compound & symmetry & system & theory & magnetic moment of Cu (in the lowest state) [μB] & relaxation volume (in the lowest state) [Å³] & shortest Cu-Al distance (in the lowest state) [Å] \\
\hline
Al & Fm$\bar{3}$m, no. 225 & vacancy-mediated migration of Cu, Al-site substitutional–vacancy pair, vacancy also on the Al site & r²SCAN & 0 & -9.7 & 2.71 \\